Computed values

We ran DFT-r2SCAN on the (001) surface of IrCo (space group I41/amd) (3.7 Å film) (remark: doubtful: it includes the strain energy of another functional's geometry) and found that its surface energy per unit area is 2.72 J/m².
When the (100) Pd₃Ta surface (space group Pmmn) (d_slab = 6.8 Å) is calculated with PET-OMAD-S (machine-learned potential), the surface energy per unit area is 1.97 J/m².
When the (010) Al₃Cu₂CoZrHf₂ surface (space group Amm2) (d_slab = 5.6 Å) is calculated with PET-OMat-S (machine-learned potential), the surface energy per unit area is 1.87 J/m².
We ran optB88-vdW on the (0001) Pd₃Pt₃Mo surface (space group P6₃/m) (d_slab = 6.7 Å) (remark: doubtful: it includes the strain energy of another functional's geometry) and found that its surface energy per unit area is 1.92 J/m².
When the (110) Ag₄Au surface (space group I4/m) (d_slab = 4.5 Å) is calculated with DFT-HSE06 (remark: doubtful: it includes the strain energy of another functional's geometry), the surface energy per unit area is 0.90 J/m².
We ran DFT-PBEsol on the (101) Sn₃Sc₄Y₂O₂ surface (space group I4/mmm) (d_slab = 12.8 Å) and found that its surface energy per unit area is 1.24 J/m².
When the (110) half-Heusler BiNiSc surface (space group F-43m) (d_slab = 8.7 Å) is calculated with DFT (LDA) (remark: doubtful: it includes the strain energy of another functional's geometry), the surface energy per unit area is 1.45 J/m².
We ran DFT-PBEsol on the (11-20) GaInP₂ surface (space group R-3m) (d_slab = 9.9 Å) and found that its surface energy per unit area is 0.73 J/m².
We ran vdW-DF3-opt1 on the (100) CoBaSi₂ surface (space group Pmmn) (d_slab = 3.9 Å) (remark: doubtful: it includes the strain energy of another functional's geometry) and found that its surface energy per unit area is 1.25 J/m².
When the (110) GaZnIr₂ surface (space group P4/mmm) (d_slab = 6.4 Å) is calculated with MACE-MPA-0 (machine-learned potential), the surface energy per unit area is 1.80 J/m².
When the (001) tin dioxide surface (space group Fd-3m) (d_slab = 4.5 Å) is calculated with DFT-r2SCAN, the surface energy per unit area is 1.02 J/m².
We ran DFT-PBEsol on the (11-20) V₄C₂PS surface (space group P-6m2) (d_slab = 6.1 Å) and found that its surface energy per unit area is 2.46 J/m².
We ran DFT-PBEsol on the (100) surface of V3Ru5 (space group Pbam) (5.2 Å film) and found that its surface energy per unit area is 3.25 J/m².
We ran DFT (LDA) on the (001) surface of CoPS (space group P21/c) (13.3 Å film) (remark: doubtful: it includes the strain energy of another functional's geometry) and found that its surface energy per unit area is 1.31 J/m².
When the (001) surface of Au3Ag2In2 (space group P-1) (13.2 Å film) is calculated with PET-MAD-S 1.6 (machine-learned potential), the surface energy per unit area is 0.81 J/m².
We ran DFT-PBEsol on the (11-20) surface of TlMnSbI6 (space group P312) (11.3 Å film) and found that its surface energy per unit area is 0.14 J/m².
We ran vdW-DF-cx on the (010) PtPd₂Ge₂ surface (space group Cmc2₁) (d_slab = 13.6 Å) (remark: doubtful: it includes the strain energy of another functional's geometry) and found that its surface energy per unit area is 1.34 J/m².
We ran mBEEF on the (10-10) surface of ScAgGa (space group P-62m) (19.2 Å film) (remark: doubtful: it includes the strain energy of another functional's geometry) and found that its surface energy per unit area is 1.40 J/m².
When the (001) surface of Cu2RhSe4 (space group P2/m) (11.4 Å film) is calculated with PET-OMat-S (machine-learned potential), the surface energy per unit area is 0.43 J/m².
We ran PET-OMat-S (machine-learned potential) on the (110) In₄PdLa surface (space group Cmcm) (d_slab = 13.2 Å) and found that its surface energy per unit area is 0.74 J/m².
When the (001) rocksalt thorium monocarbide surface (space group Fm-3m) (d_slab = 7.9 Å) is calculated with DFT-HSE06 (remark: doubtful: it includes the strain energy of another functional's geometry), the surface energy per unit area is 0.96 J/m².
We ran DFT-r2SCAN on the (10-10) Ni₃Mo surface (space group P6₃/mmc) (d_slab = 8.7 Å) and found that its surface energy per unit area is 2.51 J/m².
When the (001) In₂Ca₄O surface (space group I4₁/amd) (d_slab = 20.5 Å) is calculated with DFT-HSE06 (remark: doubtful: it includes the strain energy of another functional's geometry), the surface energy per unit area is 0.78 J/m².
When the (001) surface of GaAlCl4 (space group P21/c) (4.7 Å film) is calculated with DFT-r2SCAN, the surface energy per unit area is 0.05 J/m².
When the (11-20) Ga₂Cu₂ScMg surface (space group P-3m1) (d_slab = 10.6 Å) is calculated with HISS+SOC (remark: doubtful: it includes the strain energy of another functional's geometry), the surface energy per unit area is 1.48 J/m².
When the (100) Pd₇Ti surface (space group I4/mmm) (d_slab = 9.7 Å) is calculated with DFT-HSE06 (remark: doubtful: it includes the strain energy of another functional's geometry), the surface energy per unit area is 1.68 J/m².
We ran DFT (LDA) on the (11-20) zinc oxide surface (space group R3m) (d_slab = 4.8 Å) (remark: doubtful: it includes the strain energy of another functional's geometry) and found that its surface energy per unit area is 1.51 J/m².
We ran DFT-r2SCAN on the (11-20) In₄Ag₂Au₃ surface (space group P3m1) (d_slab = 9.0 Å) and found that its surface energy per unit area is 0.73 J/m².
We ran DFT-HSE06 on the (110) RuCr₂V₃ surface (space group P4/mmm) (d_slab = 6.2 Å) (remark: doubtful: it includes the strain energy of another functional's geometry) and found that its surface energy per unit area is 3.53 J/m².
We ran SG4 on the (100) Al₅Ni₂Ti surface (space group I4/mmm) (d_slab = 3.9 Å) (remark: doubtful: it includes the strain energy of another functional's geometry) and found that its surface energy per unit area is 2.05 J/m².
When the (110) surface of Pb2SSe (space group I41/amd) (8.5 Å film) is calculated with DFT-HSE06, the surface energy per unit area is 0.23 J/m².
We ran PET-OMat-S (machine-learned potential) on the (010) surface of CoPdNi3 (space group Cm) (5.1 Å film) and found that its surface energy per unit area is 2.12 J/m².